Within DFT (PBEsol), AlMn3Ta2 (space group Cmmm) is found to have a calculated energy gap of 0.00 eV. Al2NbTa2W3 (space group Pm) was studied in HSE12s, where its cell volume per atom equals 16.2 Å^3/atom. Within BLYP, ScMg4Se5 (space group I4/mmm) is found to have a DOS within ~0.2 eV of EF of 0.261 states/eV per atom. AlAu6 (space group R-3) was studied in EAM (force field) (remark: doubtful: it relaxed to a cell whose proportions differ from the given one's by over 8%), where its cell volume per atom equals 17.4 Å^3/atom.